Simulation summary

Q: What does ωB97X-D3(BJ) give for gaseous PCl2(NiPr2)⁺ (doublet, cation of: dichloro(diisopropylamino)phosphine) (remark: the ion is at best metastable)?
A: The highest Hirshfeld spin population on one Cl atom is 0.12 and the Hirshfeld spin population on the diisopropylamido ligand is 0.41.